First-principles data

NaMg₄Sb₃ [R-3m] by AK13 => hole mass (harmonic mean over directions) 0.480 m_e
NbPtIn [F-43m] by PBEsol => hole mass (harmonic mean over directions) 0.176 m_e, shear modulus (Hill average) 65.90 GPa, Young's modulus (Hill average) 174.7 GPa, elastic constant C11 242.7 GPa, elastic constant C12 129.3 GPa
Na₂HgBrCl₃ [Amm2] by BEEF-vdW (remark: doubtful) => hole mass (harmonic mean over directions) 1.561 m_e
Li₃Ta₂NbO₉ [Cmmm] by r2SCAN (remark: doubtful) => hole mass (harmonic mean over directions) 1.637 m_e
Li₂TlNO₄ [I-42m] by r2SCAN (remark: doubtful) => hole mass (harmonic mean over directions) 0.687 m_e
HfSn2S3Se3 [P3m1] by rev-vdW-DF2 => hole mass (harmonic mean over directions) 0.319 m_e
LiZrNO [Pmmn] by SCAN (remark: doubtful) => hole mass (harmonic mean over directions) 0.459 m_e
RbCdYBr₅Cl [P1] by PBEsol (remark: doubtful) => hole mass (harmonic mean over directions) 3.018 m_e
Ba₂Ag₂SeTeCl₂ [P4mm] by PBEsol => hole mass (harmonic mean over directions) 0.507 m_e, shear modulus (Hill average) 14.90 GPa, Young's modulus (Hill average) 39.81 GPa, elastic constant C11 71.32 GPa, elastic constant C12 24.40 GPa
TiSi2C3 [P63mc] by GLLB-SC => hole mass (harmonic mean over directions) 0.618 m_e
MgCdZn3Te5 [R3m] by vdW-DF-cx => hole mass (harmonic mean over directions) 0.255 m_e
Ga₂AlBN₄ [P-42m] by LDA => hole mass (harmonic mean over directions) 0.599 m_e
Li₂ZnGeTe₄ [I-42m] by PBEsol+D3(BJ) (remark: doubtful) => hole mass (harmonic mean over directions) 0.278 m_e
CsNa₂BN₂ [I4/mmm] by SCAN => hole mass (harmonic mean over directions) 3.028 m_e
Rb₂AuCl [R3m] by PBEsol => hole mass (harmonic mean over directions) 2.656 m_e, shear modulus (Hill average) 5.72 GPa, Young's modulus (Hill average) 15.03 GPa, elastic constant C11 17.84 GPa, elastic constant C12 9.92 GPa
Li₃OBr antiperovskite by PBEsol => hole mass (harmonic mean over directions) 1.028 m_e, shear modulus (Hill average) 39.31 GPa, Young's modulus (Hill average) 94.63 GPa, elastic constant C11 92.83 GPa, elastic constant C12 33.39 GPa